Simulation summary

magnesium orthotitanate (P-3m1, no. 164) was studied in DFT-HSE06, where its theoretical band gap equals 6.05 eV.

magnesium telluride (R-3m, no. 166) (+1% isotropic strain within the (0001) plane) was studied in PBEsol on HSE06 bands + spin-orbit coupling (remark: doubtful), where its electron mobility at 300 K (mean over directions) equals 97.61 cm²/(V s), its electron mobility at 300 K (in the strained plane, on average) equals 115.0 cm²/(V s), its electron mobility at 300 K (normal to the strained plane) equals 62.80 cm²/(V s), its hole mobility at 300 K (mean over directions) equals 64.90 cm²/(V s), its hole mobility at 300 K (in the strained plane, on average) equals 35.21 cm²/(V s) and its hole mobility at 300 K (normal to the strained plane) equals 124.3 cm²/(V s).

Within DFT-r2SCAN, HgBe3S2Se2 (Pmm2) (+0.8% biaxial strain in the (001) plane) is found to have a longest distance from Se to its first shell of neighbours of 2.255 Å and a strain normal to the (001) plane of -0.720 %.

Within rMS-RPBEl, SrRhZn (P4/nmm, no. 129) (remark: doubtful: it includes the strain energy of another functional's geometry) is found to have a formation energy of -0.22 eV/atom.

Ag4OSe (P4mm, no. 99) was studied in DFT (LDA) (remark: doubtful: it relaxed to a cell whose proportions differ from the given one's by over 8%; without LO-TO splitting), where its highest zone-center phonon equals 414 cm-1.

B-vanadium(V) oxide (C2/c, no. 15) (+4.5% isotropic strain within the (010) plane) was studied in DFT-PBEsol, where its energy relative to the unstrained cell equals 31.74 meV/atom and its mean in-plane stress, positive in tension equals 10.55 GPa.

InBr2Cl (C2, no. 5) was studied in SevenNet-l3i5+D3(BJ) (machine-learned potential), where its formation energy equals -1.13 eV/atom.

Na2TlPO4 (I-42m, no. 121) was studied in DFT-HSE06, where its theoretical smallest direct gap equals 4.745 eV.

MgZrMn4 (F-43m) was studied in MACE-MPA-0 (machine-learned potential), where its lowest optical phonon at the zone centre (negative if imaginary) equals 100.2 cm⁻¹.

Within PET-MAD-S 1.6 (machine-learned potential), InGaB2P4 (Amm2, no. 38) is found to have a volume of 16.8 Å³/atom.

SrNa6F8 (R-3, no. 148) was studied in PET-MAD-S 1.6 (machine-learned potential), where its elastic constant C44 equals 18.61 GPa, its Poisson's ratio (Hill average) equals 0.363, its longitudinal speed of sound in a polycrystal equals 4.726 km/s, its transverse speed of sound in a polycrystal equals 2.194 km/s and its elastic Debye temperature equals 306.7 K.

Within DFT-r2SCAN, Ag2Rh5 (I4/mmm, no. 139) ([001] axis strained uniaxially by +3%) (remark: without LO-TO splitting) is found to have a highest zone-center phonon of 223 cm-1.

MgLaZnIn2 (I-4m2, no. 119) was studied in r²SCAN+SOC, where its density of states within about 0.2 eV of the Fermi level equals 0.273 states/eV per atom.

Al8P7As (P3m1, no. 156) was studied in PET-OMat-S (machine-learned potential), where its shear modulus (Hill average) equals 45.38 GPa, its Young's modulus (Hill average) equals 114.4 GPa, its elastic constant C11 equals 145.7 GPa, its elastic constant C12 equals 55.61 GPa, its elastic constant C13 equals 37.34 GPa and its elastic constant C33 equals 165.1 GPa.

Within DFT-HSE06, Pt5Ag4 (I4/mmm, no. 139) is found to have a theoretical band gap of 0.00 eV.

Within DFT-PBEsol, Pb2Cd2S3Se (R-3m, no. 166) is found to have an elastic Debye temperature of 234.9 K.